{"formula": "Re7W", "sg": "Pmmm, orthorhombic", "case": "under uniaxial strain of +1.5% in the [100] direction", "xc": "EAM (force field)", "energy relative to the unstrained cell [meV/atom]": 4.068, "uniaxial stress, positive in tension [GPa]": 5.760}
{"formula": "MoSe8W3", "case": "isolated sheet, ε_biax = +3% in plane", "xc": "HSE06@PBE", "calculated smallest direct gap [eV]": 1.614}